Computed values

HSE03 predicts that rhombohedral Ca2Mg3Ga (R-3m, no. 166) has a density of states N(E) averaged over approximately E_F ± 0.4 eV of 0.528 states/eV per atom.
HSE06 hybrid DFT gives Lu5ScTaO12 (P1) (remark: doubtful: the average over energy may be far from the value at the Fermi level itself, and can even change the other way) a density of states N(E) averaged over approximately E_F ± 0.4 eV of 0.303 states/eV per atom.
DFT-LDA gives trigonal Ga5AlN4As2 (P3m1, no. 156) a density of states N(E) averaged over approximately E_F ± 0.4 eV of 0.122 states/eV per atom.
HSE06 hybrid DFT gives monoclinic TaNb2V2 (Cm, no. 8) a density of states N(E) averaged over approximately E_F ± 0.4 eV of 1.086 states/eV per atom, a highest Γ-point phonon frequency of the simulation cell of 227.7 1/cm and a ΔE_mix vs. I4/m TaNb4 and I4/m TaV4 of 44.47 meV per atom.
r2SCAN meta-GGA gives tetragonal ReSn4 (I4/mmm, no. 139) a density of states N(E) averaged over approximately E_F ± 0.4 eV of 0.425 states/eV per atom, an isotropic shear modulus μ (Hill approximation) of 44.11 GPa, a Young's modulus (Voigt–Reuss–Hill average) of 112.0 GPa, a highest Γ-point phonon frequency of the simulation cell of 192.5 1/cm, a Voigt-Reuss-Hill Poisson ratio ν_VRH of 0.270 and an isotropic aggregate V_P of 3.990 km/s.
HSE06 hybrid DFT gives tetragonal Y2BiO2 (I4/mmm, no. 139) a density of states N(E) averaged over approximately E_F ± 0.4 eV of 0.103 states/eV per atom.
DFT-LDA predicts that cubic Ag3AsO4 (P-43n, no. 218) has a density of states N(E) averaged over approximately E_F ± 0.4 eV of 0.316 states/eV per atom.
r2SCAN meta-GGA predicts that rhombohedral Bi (R-3m) (remark: doubtful) has a density of states N(E) averaged over approximately E_F ± 0.4 eV of 0.149 states/eV per atom.
HISS predicts that orthorhombic TaVIr2O8 (Immm, no. 71) ((001)-plane biaxial strain: -1%) has a density of states N(E) averaged over approximately E_F ± 0.4 eV of 0.095 states/eV per atom and a highest spin moment of any atom of 0.979 μ_B.
r2SCAN+D3(BJ) gives monoclinic Hf2ZrS2Te2Se2 (C2/m, no. 12) a density of states N(E) averaged over approximately E_F ± 0.4 eV of 0.153 states/eV per atom and a ΔE_mix vs. C2/m Hf2ZrS2Se4 and C2/m Hf2ZrS2Te4 of 3.550 meV per atom.
GAM gives monoclinic Y2CuAgSn (Pm, no. 6) (remark: doubtful: it relaxed to a cell whose proportions differ from the given one's by over 8%) a density of states N(E) averaged over approximately E_F ± 0.4 eV of 0.735 states/eV per atom and a ΔE_mix vs. Cmmm Y2Cu2Sn and Cmmm Y2Ag2Sn of 19.44 meV per atom.
GGA-PBEsol gives tetragonal Co2AlRu3Cu2 (I4mm, no. 107) a density of states N(E) averaged over approximately E_F ± 0.4 eV of 1.079 states/eV per atom, a spin polarisation in the vicinity of the Fermi level of -10.98 %, a highest Γ-point phonon frequency of the simulation cell of 327.9 1/cm and a highest spin moment of any atom of 0.903 μ_B.
r2SCAN+rVV10 predicts that rhombohedral Ga7P2Bi4Sb (R3m, no. 160) has a density of states N(E) averaged over approximately E_F ± 0.4 eV of 0.080 states/eV per atom.
GGA-PBEsol gives LaLu2Cu (P4mm) a density of states N(E) averaged over approximately E_F ± 0.4 eV of 1.261 states/eV per atom.
r2SCAN meta-GGA predicts that orthorhombic NbAl (Pnma, no. 62) has a density of states N(E) averaged over approximately E_F ± 0.4 eV of 0.519 states/eV per atom and a highest Γ-point phonon frequency of the simulation cell of 351.4 1/cm.
WC+SOC gives tetragonal PtAu (P4/nmm, no. 129) (4/4 superlattice) a density of states N(E) averaged over approximately E_F ± 0.4 eV of 0.801 states/eV per atom.
GGA-PBEsol gives trigonal SnGeSi4 (P3m1, no. 156) (uniaxial [0001] strain of -1.6%) a density of states N(E) averaged over approximately E_F ± 0.4 eV of 0.094 states/eV per atom, an E(ε) − E(0) of 2.670 meV per atom and an axial stress under uniaxial loading (tensile positive) of -2.376 GPa.
GGA-PBEsol predicts that ZrScAg8 (P4/m) has a density of states N(E) averaged over approximately E_F ± 0.4 eV of 0.269 states/eV per atom, an isotropic shear modulus μ (Hill approximation) of 45.60 GPa, a Young's modulus (Voigt–Reuss–Hill average) of 121.5 GPa, a highest Γ-point phonon frequency of the simulation cell of 220.3 1/cm, a ΔE_mix vs. I4/m ZrAg4 and I4/m ScAg4 of -9.379 meV per atom and a Voigt-Reuss-Hill Poisson ratio ν_VRH of 0.333.
r2SCAN+SOC predicts that monoclinic TiSi (P21/m, no. 11) has a density of states N(E) averaged over approximately E_F ± 0.4 eV of 0.438 states/eV per atom.
DFT-LDA predicts that orthorhombic BaAuAgGe2 (F222, no. 22) has a density of states N(E) averaged over approximately E_F ± 0.4 eV of 0.385 states/eV per atom.
r2SCAN meta-GGA gives tetragonal NiPdSi4 (P4/mmm, no. 123) a density of states N(E) averaged over approximately E_F ± 0.4 eV of 0.272 states/eV per atom.
HSE12s predicts that tetragonal MgZn3Zr4Rh4 (I4mm, no. 107) (uniaxial [001] strain of -2.4%, laterally clamped) has a density of states N(E) averaged over approximately E_F ± 0.4 eV of 0.466 states/eV per atom, an E(ε) − E(0) of 5.730 meV per atom and an axial stress under uniaxial loading (tensile positive) of -4.866 GPa.
DFT-LDA gives monoclinic Ta4P4Te3Se (C2, no. 5) a density of states N(E) averaged over approximately E_F ± 0.4 eV of 0.447 states/eV per atom.
optPBE-vdW predicts that tetragonal Sc2Pt2Ni2ZnIn (P-4m2, no. 115) has a density of states N(E) averaged over approximately E_F ± 0.4 eV of 0.614 states/eV per atom.